DFT results

When NiPt5GeSi5 (Pm, No. 6) is calculated with r2SCAN meta-GGA (remark: doubtful: it includes the strain energy of another functional's geometry), the alloy formation enthalpy from the Pm parent compounds Ni6GeSi5 and Pt6GeSi5 is 21.32 meV/atom.